Calculated properties

DFT-PBEsol run on SnSi2S2O4 (space group P1, #1) (remark: doubtful: the cell and its end members may not have kept one structure) finished: energy of mixing ΔE_mix (reference states: SnSi2O6 and SnSi2S6, both in space group C2) = -43.01 meV per atom